DFT results

Within r2SCAN with HSE06 band edges, a F dopant on an O site in LaTa₃O₉ (C2/m, #12) (Wyckoff 4i, x = 0.32, y = 0, z = 0.0, growth conditions giving the defect its lowest formation energy) is found to have a formation energy E_f of the defect with charge +1 for a Fermi level at the top of the valence band of -3.63 eV and a formation energy E_f of the defect with charge 0 for a Fermi level at the top of the valence band of 0.16 eV. The (11-21) facet of Ti₃N (P6₃22, #182) (terminated by 2 Ti, with Ti beneath) was studied in DFT (r2SCAN), where its vacuum work function equals 4.09 eV. Interstitial S in GaPSeS3 (P1) (in the growth that favours it most) was studied in r2SCAN with HSE06 band edges (remark: further charges may be stable), where its midgap formation energy equals 1.32 eV. The (102) surface of Sr2RhF7 (P21/c) (ending in 4 F over F) was studied in DFT (r2SCAN), where its occupied surface-state level above the bulk VBM equals 0.52 eV and its azimuthally averaged tensile surface stress equals 1.5 N/m. Within r2SCAN with HSE06 band edges, a N dopant on a Se site in Cu₂MgSiSe₂S₂ (Fmm2, #42) (remark: further charges may be stable) is found to have a (0/-1) level relative to the valence band maximum of 0.66 eV and a (0/-1) level's depth below the conduction band minimum of 1.75 eV. Within DFT (r2SCAN), the (0001) surface of ScFe6Ge6 (P6/mmm) (ending in Ge over 3 Fe) is found to have a vacuum work function of 4.95 eV. The (001) surface of Ca2Fe7O11 (C2/m) (ending in CaO over O and Fe, from the bulk band edges) was studied in hybrid DFT (HSE06), where its conduction band minimum below the vacuum level equals 1.93 eV. Within r2SCAN with HSE06 band edges, a N dopant on an O site in Ca₂SnO₄ (Imma, #74) (8h site at (0, 0.04, 0.25)) is found to have a (0/-1) level relative to the valence band maximum of 2.31 eV and a (0/-1) level's depth below the conduction band minimum of 1.43 eV. C₆H₈BKN₄ (Cmc2₁, #36) was studied in r2SCAN+rVV10, where its overall nucleus-to-nucleus thickness of the 2D sheet equals 7.99 Å, its stacking period per layer in the parent crystal equals 8.42 Å and its distance of closest approach between atoms of different layers equals 2.65 Å. Within DFT (r2SCAN), a H–vacancy defect pair (Hᵢ–v_Sb) in GaSb-I (remark: v_Sb–H_i can rearrange into a lower defect; v_Sb(-1) can rearrange into a lower defect; v_Sb can rearrange into a lower defect) is found to have an association energy ((v_Sb-Hᵢ) (q = 0) formed from v_Sb (q = -1) + Hᵢ (q = +1), energy released on pairing) of 1.72 eV. C on O's site in Na3SbO3 (I-43m) was studied in r2SCAN with HSE06 band edges, where its zero-phonon line for hole capture in charge state 0 equals 2.09 eV, its Franck-Condon shift dFC for capture of a hole by a center of charge 0 equals 0.51 eV, its ⟨ħω⟩ (h⁺ capture, initial q = 0) equals 51 meV, its lower bound on the HR factor for hole capture at charge 0 equals 9.9, its classical hole capture barrier from the configuration coordinate diagram (initial charge 0) equals 1.22 eV and its peak emission energy Eem for hole capture at charge 0 (if radiative) equals 1.58 eV. Within r2SCAN with HSE06 band edges, a Cl dopant on an O site in Y₄Al₂O₉ (P2₁/c, #14) (Wyckoff 4e, fractional coordinates (0.19, 0.0, 0.61), defect formation energy minimized over allowed chemical potentials) is found to have a midgap formation energy of -0.61 eV.